Simulation summary

## GaO6Y3 (No. 36), +1% biaxial strain in the (001) plane
HSE results
remark: doubtful
hole mass (harmonic mean over directions): 1.717 m_e

## In5GaAlP7 (R3m), +2.4% biaxial strain in the (0001) plane, other dimensions held
GGA-PBEsol results
hole mass (harmonic mean over directions): 0.158 m_e
energy relative to the unstrained cell: 13.66 meV/atom
mean in-plane stress, positive in tension: 3.666 GPa

## alpha-nitrogen (N)
vdW-DF results
remark: doubtful
hole mass (harmonic mean over directions): 8.176 m_e

## C2H3AgClN (No. 11), at 0.5 GPa
optB88-vdW results
hole mass (harmonic mean over directions): 2.085 m_e

## Cl2H4MnO2 (No. 12), -3% uniaxial strain along [001]
LDA+U results
remark: not the ground state
hole mass (harmonic mean over directions): 1.317 m_e
largest spin moment on one atom: 4.508 μB

## Ca4SnTe5 (No. 139), at 1.5 GPa
r²SCAN results
hole mass (harmonic mean over directions): 0.094 m_e

## pseudobrookite-type MgO5Ti2, +5.4% shear strain between [010] and [100]
GGA-PBEsol results
remark: doubtful
hole mass (harmonic mean over directions): 1.054 m_e

## BaGeLi2S3Se (No. 8)
WC results
hole mass (harmonic mean over directions): 0.899 m_e

## Mg2PbSe2Te (No. 156)
DFT-LDA results
hole mass (harmonic mean over directions): 0.306 m_e

## C4H10Cl2N10Zn (No. 15), +2.4% biaxial strain in the (001) plane
rVV10 results
remark: doubtful
hole mass (harmonic mean over directions): 7.527 m_e

## BiC3N6Y (No. 8)
GGA-PBEsol results
hole mass (harmonic mean over directions): 0.334 m_e
median energy of the optical transitions: 5.159 eV

## AgGdOS (No. 129)
GGA-PBEsol results
hole mass (harmonic mean over directions): 0.520 m_e
shear modulus (Hill average): 39.41 GPa
Young's modulus (Hill average): 103.1 GPa
elastic constant C11: 169.7 GPa
elastic constant C12: 74.10 GPa
elastic constant C13: 58.79 GPa

## O4Sn2Ti (No. 135), +4.5% biaxial strain in the (001) plane
r²SCAN results
hole mass (harmonic mean over directions): 1.020 m_e
energy relative to the unstrained cell: 25.41 meV/atom
mean in-plane stress, positive in tension: 5.591 GPa

## Ge2LiP3 (No. 9)
r²SCAN results
hole mass (harmonic mean over directions): 0.286 m_e

## Ag2O4SiZn (No. 7), +1.6% biaxial strain in the (001) plane, other dimensions held
r²SCAN results
remark: doubtful
hole mass (harmonic mean over directions): 3.407 m_e

## Ag2CuRbSe2 (No. 12)
r²SCAN results
hole mass (harmonic mean over directions): 0.596 m_e